Computed values

## adsorbate-free β-Ga2O3(010), surface O atom (bonded to 2 Ga; level with the surface's top heavy atom; one of 8 alike)
r2SCAN+rVV10 results
remark: the surface is metastable, as it has a lower form
smallest bond length d(O–Ga): 1.77 Å
O-Ga bond length (max): 1.81 Å